Simulation summary

With HSEsol, we obtain for rhombohedral HoOF a maximum local spin moment of 3.951 μ_B.